First-principles data

According to r2SCAN, Nb impurity in HfB2 (space group #191) (Δμ_i ≤ 0 and vacancy E_f ≥ 0 as the only bounds on the rich limits, no limits from other compounds) (remark: this method missed its lab check; may not be converged with the cell's size; this route is in doubt) has an equilibrium activation energy of diffusion by Hf vacancies, from its most stable site (Hf-rich) of 11.37 eV and an equilibrium activation energy of diffusion by Hf vacancies, from its most stable site (B-rich) of 8.16 eV.